Simulation summary

Within PBEsol, monoclinic KAgCl$_{2}$ (C2/m) is found to have a mean atomic volume of 36.8 Å³/atom.
Within r2SCAN, orthorhombic InAl$_{2}$NP$_{2}$ (Imm2) is found to have a ΔH$_{f}$ of -0.69 eV/atom.
orthorhombic CaMgAl (Imma) was studied in PBEsol, where its room-temperature resistivity equals 14.6 μΩ-cm.
HfOTe (P4/nmm) was studied in ωB97X, where its computed direct band gap equals 6.380 eV.
Within HSE06, BaPbBO3Br (P3) (+1.2% biaxial strain in the (0001) plane) is found to have a computed electronic band gap of 5.17 eV.
trigonal Mg$_{3}$Cd$_{2}$ZnTe$_{6}$ (P3m1) was studied in r2SCAN, where its lowest q = 0 optical phonon frequency ν$_{opt}$ (minus sign if imaginary) equals 20.95 cm⁻¹, its κ$_{l}$,avg (300 K) equals 4.616 W/m·K, its lattice thermal conductivity perpendicular to the c axis at 300 K equals 5.401 W/m·K and its isotopically pure lattice thermal conductivity κ$_{pure}$ at 300 K, averaged over x, y and z equals 4.744 W/m·K.
cubic WMnFeAl (F-43m) was studied in PBEsol+DMFT, where its computed electronic band gap equals 0.00 eV.
Within rMGGAC, monoclinic In$_{2}$AlGaN$_{3}$As (Cm) is found to have a DOS near E$_{F}$ (about ±0.2 eV) of 0.109 states/eV per atom.
Within r2SCAN, tetragonal FePb$_{2}$ (P4$_{2}$/mnm) (remark: not the ground state) is found to have a density of 9.784 g/cm^3, a nearest-neighbor distance averaged over all atoms of 2.654 angstrom, a lattice parameter a of 6.684 angstrom, a lattice parameter c of 3.573 angstrom and a mean Pb-site bond distance (CN = 3) of 2.709 angstrom.
triclinic Pt$_{10}$GaSn (P-1) was studied in r2SCAN, where its ΔH$_{f}$ equals -0.24 eV/atom.
Within PBEsol, tetragonal Mg$_{4}$La (I4/m) is found to have a C$_{33}$ of 78.55 GPa, a C$_{44}$ of 22.74 GPa, a ħω_p (directional average) of 3.155 eV, a ħω_p,ab of 3.025 eV, a c-axis Drude plasma frequency of 3.400 eV and a mean ρ$_{0}$ × λ over crystal directions of 21.96 10⁻¹⁶ Ω m².
tetragonal CaScSb (P4/nmm) was studied in LAK, where its DOS near E$_{F}$ (about ±0.2 eV) equals 0.719 states/eV per atom.